r2SCAN+rVV10 gives Sm5Sr16K3SbAsS22 (P1, #1) a V/N of 27.2 Å³/atom.
HSE06 hybrid DFT predicts that RuMg4Br4Cl6 (C2/m, #12) has a calculated minimum vertical gap between the valence and conduction bands of 3.36 eV and a calculated band gap with SOC of 3.11 eV.
r2SCAN+rVV10 predicts that delafossite-type CuNdO2(01-12) (against: GaAs) (remark: 4f levels left out) has an ionisation energy I at the semilocal level of 4.67 eV and an E_vac − E_CBM (semilocal DFT) of 2.03 eV.
r2SCAN meta-GGA predicts that the V-Ru-Be compound VRuBe2 (I4/mmm, #139) has a V/N of 10.9 Å³/atom.
r2SCAN+U+rVV10 predicts that a (001)-oriented surface of sodium nickel cobalt oxide (NaNiCoO4) (C2/m, #12) (no spin) (remark: may be polar) has an E_surf of 0.68 J/m2.
r2SCAN+rVV10 predicts that CaGeAs (P21/c, #14) has a V/N of 24.2 Å³/atom.
r2SCAN meta-GGA predicts that a (131)-oriented surface of Zr-Ir compound ZrIr (Cmcm, #63) has an E_surf of 1.81 J/m2.
r2SCAN+U gives lithium magnesium nickel oxide (LiMg2NiO4) (C2/m, #12) a largest atomic magnetic moment of 1.00 μ_B.
r2SCAN meta-GGA predicts that In2BiO3F3 (P2/c, #13) has a crystallographic density Dx of 7.23 g/cc, a decomposition energy ΔEd (compound minus competing phases) of 37 meV per atom and an atomization energy per atom of 4.18 eV atom⁻¹.
r2SCAN meta-GGA predicts that zirconium tin carbide (Zr18SnC17) (P-31m, #162) has a ΔHf of -0.86 eV atom⁻¹.
r2SCAN+rVV10 predicts that Nb3SeS3 (P21/m) has a crystallographic density Dx of 5.47 g/cc, a decomposition energy ΔEd (compound minus competing phases) of -3 meV per atom, an atomization energy per atom of 5.86 eV atom⁻¹ and a density of states at the Fermi energy of 0.42 per eV per atom.
HSE06 hybrid DFT gives orthorhombic tungsten(IV) oxide (Pnma, #62) a calculated minimum vertical gap between the valence and conduction bands of 1.59 eV.
r2SCAN meta-GGA gives strontium ruthenium oxide (SrRu2O8) (I-4, #82) a shear modulus of 13 GPa and a tensile modulus of 33 GPa.
r2SCAN meta-GGA gives the (100) surface of MgCoGa2 (I4/mmm) (remark: perhaps lowered by a distortion) an E_surf of 0.57 J/m2.
r2SCAN+rVV10 gives bismuth antimonide (R3m, #160) a ΔHf of -0.01 eV atom⁻¹.
r2SCAN meta-GGA predicts that lutetium manganese vanadium oxide (LuMnVO4) (P4122, #91) has a V/N of 12.2 Å³/atom.
r2SCAN meta-GGA gives neodymium orthoantimonate (C2/c, #15) (remark: 4f moments left out) a net spin moment of 0.00 μB/atom.
r2SCAN meta-GGA predicts that the Ni-Pd-Zn compound NiPd11Zn4 (P-42m, #111) has a net spin moment of 0.00 μB/atom.
DFT (PBEsol) predicts that the K-Pt-Bi compound K2Pt3Bi3 (P63/mcm, #193) has a V/N of 34.7 Å³/atom.
r2SCANh gives Al5Cd6Cu6GeS18 (P1, #1) a calculated band gap Eg of 1.59 eV.
r2SCAN meta-GGA predicts that the (13-1) surface of Li3Mg2Zn7In3Se2S13 (P1) has an E_surf of 0.58 J/m2.
r2SCAN+rVV10 predicts that lanthanum carbide (LaC9) (Amm2, #38) has a shear modulus of 92 GPa and a tensile modulus of 221 GPa.
r2SCAN+rVV10 predicts that InSiSe3 (P-31m, #162) has a crystallographic density Dx of 5.05 g/cc, a decomposition energy ΔEd (compound minus competing phases) of -52 meV per atom and an atomization energy per atom of 3.73 eV atom⁻¹.
r2SCAN+rVV10 gives Pd9Hf3K2As3P4(001) (P21/m, #11) an E_surf of 0.91 J/m2.